First-principles data

Crystal; Symmetry; Case; Functional; Result
tetragonal SrTa₄C₄; I4/m; -; PBEsol; "elastic shear modulus 109 GPa; tensile modulus 276 GPa"
δ-Gd₂Si₂O₇; Pnma; -; r2SCAN+U ΔSCF, scaled to measurement; estimated energy of the first Ce³⁺ 4f–5d absorption band 3.78 eV
rhombohedral La₆IrO₁₂; R3̄; neutral missing oxygen atom (v(O)), O-rich; r2SCAN; formation enthalpy 2.7 eV
triclinic W₇S₃₀; P1; -; HSE06+D3; calculated band gap Eg 2.4 eV
monoclinic Zr₂₄N₃₁; Pm; -; r2SCAN; "density 6.32 g/cm³; energy above the convex hull of competing phases 37 meV/atom; E_coh per atom 6.97 eV/atom; density of states at the Fermi energy 0.09 per eV per atom"
tetragonal Mo₄CrAs₄; I4/m; -; PBEsol; incompressibility 159 GPa
BaCaN; F-43m; -; r2SCAN+rVV10; "density 3.80 g/cm³; energy above the convex hull of competing phases 77 meV/atom; E_coh per atom 3.79 eV/atom; density of states at the Fermi energy 0.52 per eV per atom"
LiBTeO5; Cc; -; r2SCAN; "density 4.82 g/cm³; energy above the convex hull of competing phases 6 meV/atom; E_coh per atom 4.80 eV/atom"
Ca3BiI3; Pm-3m; -; r2SCAN+rVV10; incompressibility 30 GPa
monoclinic Ba₂Sc₂(B₂O₅)(BO₃)₂; P2₁/c; -; r2SCAN; net magnetization 0.0 μB/atom
monoclinic Sc₆AsS₃; P2₁/m; -; r2SCAN; incompressibility 88 GPa
monoclinic EuZn₇V₁₆O₄₈; C2/m; -; r2SCAN; "density 4.49 g/cm³; energy above the convex hull of competing phases 13 meV/atom; E_coh per atom 5.49 eV/atom"